First-principles data

monoclinic ZrO2 (space group P21/c), Pd on Zr's site, with the pure elements as reservoirs
functional: HSE
remark: a hybrid suits this metal reservoir poorly; not checked against measurements
energy of defect formation with the Fermi level at the gap centre: 10.50 eV
ground-state defect charge for EF − EV = Eg/2: -2 e
formation energy (charge 0, Fermi level at VBM): 11.14 eV
formation energy (charge -1, Fermi level at VBM): 13.41 eV
formation energy (charge -2, Fermi level at VBM): 15.77 eV
formation energy (charge -3, Fermi level at VBM): 19.95 eV

solute O at the asymmetric Σ75 (3 -4 0)/(2 -11 10) interface between two CsCl-type NiAl grains misoriented by 52.2°, minimum-energy arrangement found, solute density 1.63 atoms nm⁻²
functional: GGA-PBEsol
remark: not checked against measurements; the solute changed the boundary's structure; a lower structure may exist; may depend on the cell's size
mean segregation energy per solute atom (segregated state minus most stable site in bulk NiAl): -2.45 eV

the reaction NH* → H* + N* on Rh(111) precovered with 4.0 C per nm², 1.01 nm² cell
functional: RPBE//rev-vdW-DF2
transition-state energy relative to the separately adsorbed products: 0.88 eV
ΔΔE_TS (covered − clean, each vs. gas phase): 0.34 eV

the (20-23)[1-210] symmetric tilt grain boundary in hcp Ru
functional: GGA-PBEsol
remark: the same calculation in r2SCAN missed its lab check
GBE (grain boundary energy): 1.888 J m⁻²

rutile SnO2, P atom occupying a Sn lattice site, defects of charge +1, no scattering by free electrons or holes, mean over crystal directions
functional: r2SCAN + T-matrix and Boltzmann transport
remark: this method missed its lab check on dopants that give free carriers; the defect's scattering is probably a little low
defect concentration at which κ_latt(300 K) is 10% below its defect-free value: 3.1e+19 per cm³
defect concentration at which κ_latt(300 K) is 50% below its defect-free value: 4.7e+20 per cm³

gas-phase dissociative ionization e⁻ + NMe → N + CH3⁺ + 2 e⁻
functional: B2GP-PLYP-D3(BJ)//ωB97X-D3(BJ)
remark: not checked against measurements
thermochemical reaction threshold ΔE(0 K): 12.84 eV

aqueous cleavage of the Si-H bond of Si(NH2)3-H (a cluster model of hydrogen-rich nitride or polysilazane) by OH⁻, extra explicit waters: 3, etchant: 1 M, mechanism: associative
functional: ωB97M-V/SMD//B3LYP-D4
remark: this method missed its lab check
reactant complex (RC) electronic energy relative to infinitely separated reactants: -34.2 kJ/mol
ΔE_elec of TS1 (Si–O formation, H transfer) vs. separated reactants: -5.2 kJ/mol
electronic energy of the first intermediate (adduct) relative to the separated reactants: -53.6 kJ/mol
electronic energy of the silicon–hydrogen bond cleavage transition state (TS2) referenced to the infinitely separated reactants: -13.1 kJ/mol
relative electronic energy of the second intermediate (bond cleaved, new group at the center, separated reactants set to zero): -42.4 kJ/mol
electronic energy of the hydrogen-transfer transition state (TS3) referenced to the infinitely separated reactants: -32.9 kJ/mol

gaseous Ga2(NMe2)4(Me)2 in the saturated vapor over solid Ga2(NMe2)4(Me)2, molecular crystal, sp. gr. P21/c, Z_prim = 4, one ordered configuration of the disordered crystal
functional: r2SCAN-D4//rev-vdW-DF2
remark: the same calculation in rev-vdW-DF2 missed its lab check on differences between like compounds; melting and decomposition are ignored; this method overstates metal-organics' vapor pressures, on average over tenfold
vapor mole fraction yi at P_sat = 1 Torr: 1

the gas-phase ligand exchange RhCl(CO)2 + AlH3 → RhH(CO)2 + AlH2Cl
functional: ωB97X-D3(BJ)
internuclear separation of the reacting Rh–Cl bond in the first reactant: 2.24 Å
Mayer bond order in reactant 1 of the Rh–Cl bond involved in the reaction: 0.84
q_Hirshfeld(Rh) in the first reactant: 0.27 e
separation between the Al and H atoms of the second reactant's reacting bond: 1.59 Å
Mayer bond index for the Al-H bond that reacts in the second reactant: 0.95
Hirshfeld charge on Al in the second reactant: 0.49 e

pristine RuAl (110) facet, S atom (in OS; bonded to O, and to 2 Ru of the surface) of reacted SOCl2 (split into OS (on Al and Ru) and 2 × Cl (on Al and Ru)), adsorbed at an areal density of 1.00/nm²
functional: RPBE ΔSCF on r2SCAN+rVV10 geometries
remark: its lab check passed, but had no case like this; other products may be lower
S 2p3/2 binding energy (referenced to the Fermi level, calibrated to one measured line): 163.05 eV

Ir(111), with a quarter layer of O in fcc hollows (2×2), surface Ir atom (bonded to O and 9 Ir, and to C of the adsorbate; 1.2 Å below the adsorbate-free surface's top heavy atom; one of 2 alike) beside reacted Mo(CO)6 (split into C5MoO5 (on Ir and O) and CO (on Ir)), coverage 0.98 per nm²
functional: RPBE ΔSCF on r2SCAN+rVV10 geometries
remark: its lab check passed, but had no case like this; other products may be lower
Ir 4f7/2 binding energy (referenced to the Fermi level, calibrated to one measured line): 60.75 eV
Ir 4f7/2 BE shift from the substrate signal: -0.06 eV

N on O's site in amorphous InGaZnO4 of low density (5.53 g/cm³), at an O site originally bonded to Ga at 1.81 Å, Ga at 1.90 Å, In at 2.14 Å
functional: HSE
remark: a learned potential made the glass; not checked against measurements, and a related check on crystals missed; a single hole may be bound too weakly; one site in one model
U_eff: 0.77 eV

gas-phase dissociative ionization e⁻ + MoOCl(NEt2) → MoO(NEt2) + Cl⁺ + 2 e⁻
functional: ωB97M-V//ωB97X-D3(BJ)
remark: not checked against measurements; a ground state's spin is unsure
thermochemical reaction threshold ΔE(0 K): 17.47 eV

TaN (space group P-62m), H at a vacancy trap on the N sublattice, H coordinated by 5 Ta and 2 N, vacancy formation energy included, H referenced to H2 gas and removed N to elemental N
functional: RPBE on rescaled r2SCAN geometries
remark: not checked against measurements
E_sol (no ZPE): 3.18 eV
heat of solution with the ZPE correction calculated in r2SCAN: 3.22 eV

4H-SiC, Be atom occupying a Si lattice site, hexagonal Si site, spin moment 1 μB in charge state -1 and 0 μB in charge state -2
functional: DD-r2SCAN
remark: such values missed their lab check
0 K emission peak width (FWHM) for capture of a CBM electron by the -1 charge state: 0.54 eV

hexagonal CdS, H in an interstitial position
functional: DD-RSH-CAM
remark: this method missed its lab check
max. stable charge state q: 1 e
lowest charge state that is stable: -1 e

amorphous In-Ga-Zn oxide (In:Ga:Zn = 5:1:3), 96 O atoms, defect-free, quenched sample 1
functional: r²SCAN
remark: not checked against measurements; a learned potential made the glass
std dev of initial-state ΔBE(O 1s) over atomic sites: 0.39 eV
most negative O 1s core-level binding-energy shift from the average (initial-state approximation): -0.89 eV
highest O 1s binding energy shift from the atoms' average in the initial-state approximation: 1.18 eV

gas-phase dissociation VO(OMe)3⁺ → V(OMe)3 + O⁺
functional: ωB97M-V//ωB97X-D3(BJ)
remark: not checked against measurements
energy change on dissociation at 0 K: 10.08 eV

the aqueous reaction HF + Mo(O)2(OH)(OMo(O)2(OH)) → Mo(O)2F(OH) + Mo(O)2(OH)2, undissociated molecules at 1 mol/L in pure water, no explicit solvent
functional: DLPNO-CCSD(T)/CBS//B3LYP-D4 plus ωB97M-V/SMD solvation
remark: checked against only a few measurements; the continuum hydrates HF too weakly
G(products) − G(reactants) at 25 °C: 0.5 kJ/mol

AlMe3 adsorbed on bare tetragonal SrTiO3(001), SrO-ended, associative (non-dissociative) adsorption at 0.83 nm⁻²
functional: r2SCAN+rVV10
remark: the real surface's reconstruction is left out
shortest bond length between an C atom of the adsorbate and an Sr atom of the surface: 2.87 Å
shortest bond length between an Al atom of the adsorbate and an O atom of the surface: 1.77 Å
largest change in aluminum-carbon bond length on adsorption: 0.069 Å
largest change in carbon-hydrogen bond length on adsorption: 0.011 Å

o-HfO2 (space group Pca2_1), H atom occupying an O lattice site, substitutional 4a site bonded to 4 Hf and 3 O, mean bond length at the site 2.33 Å, atoms exchanged with the pure elemental phases
functional: rev-vdW-DF2 with HSE06 band edges
remark: not checked against measurements
energy of defect formation with the Fermi level at the gap centre: 4.43 eV
ground-state defect charge for EF − EV = Eg/2: 1 e

C2H5 adsorbed on Ni(111)
functional: r2SCAN+rVV10//rev-vdW-DF2
remark: the same calculation in rev-vdW-DF2 missed its lab check
E_f (vs. CH4(g), H2(g)): 1.05 eV

the aqueous cleavage of the Si-O bond of Si(OH)3-OSiH3 (a cluster model of SiO2) by F⁻ with NH4⁺, 3 further explicit waters, etchant at 1 mol/L, its parts already together, associative path
functional: PBE0-D3(BJ)/SMD//B3LYP-D4
remark: this method missed its lab check; the change with temperature is unreliable
common logarithm of the transition-state theory (TST) rate per bond per second with 1 molar pre-associated etchant at 80 °C: 2.2

SiH4 adsorbed on Si-terminated NbSi2(10-12)
functional: rev-vdW-DF2
remark: this method missed its lab check on binding energies; some starts fell apart, so it may be short-lived
harmonic-oscillator adsorption free energy at 10 Pa, 200 °C: 0.30 eV
harmonic-oscillator adsorption free energy at 10 Pa, 300 °C: 0.54 eV
harmonic-oscillator adsorption free energy at 10 Pa, 400 °C: 0.78 eV